Simulation summary

1. orthorhombic Ca₂PtO₄ (space group Pbam), point defect F(O) (next to 2 Pt), substitution level 1/16: GGA-PBEsol ΔE_sub -0.3 eV
2. InAlS2Se (space group Cmc21), sheet, 1 layer: rev-vdW-DF2 CBM depth below vacuum 4.9 eV
3. rhombohedral RbK₂TiCl₆ (space group R3̄): HISS largest single-site spin moment (m_max) 0.893 μB
4. rhombohedral Sc₈P₃S₄O (space group R3̄m), point defect Te(S) (site 1 of 2), substitution level 1/8: r2SCAN+SOC density of electronic states g(E) within roughly 0.4 eV on either side of the Fermi level 0.407 states/eV per atom